HSE06 hybrid DFT run on LiScHfO4 (space group I-4m2) finished: V/N = 12.0 Å^3/atom
DFT (PBE) run on Sc₃GaN (space group Pm3̄m) finished: V/N = 16.9 Å^3/atom
DFT (PBE) run on Ga4SbAs3 (space group P-43m) finished: V/N = 25.2 Å^3/atom
r2SCAN meta-GGA run on MnFeCo₄Sn₂ (space group P4/mmm) finished: V/N = 13.2 Å^3/atom